| Formula | Case | Method | Remark | In 3d5/2 BE shift from the substrate signal [eV] |
|---|---|---|---|---|
| bare InP(110) | surface In atom (bonded to 3 P, and to N of the adsorbate; 0.4 Å below the adsorbate-free surface's top heavy atom) beside intact adsorbed pyridine, coverage 0.68 per nm² | HSE06 ΔSCF on r2SCAN+rVV10 geometries | its lab check passed, but had no case like this | 0.03 |